First-principles data

Co3ZnF8 (P2/m), -1.5% uniaxial strain along [010] | WC | net moment 0.75 μB per atom